Computed values

Q: What does r2SCAN give for Hf2V4Al3C3 [No. 15]?
A: The mean Bader basin volume (Hf) is 14.0 Å³, the mean Bader basin volume (V) is 10.2 Å³, the mean Bader basin volume (Al) is 17.7 Å³ and the mean Bader basin volume (C) is 11.4 Å³.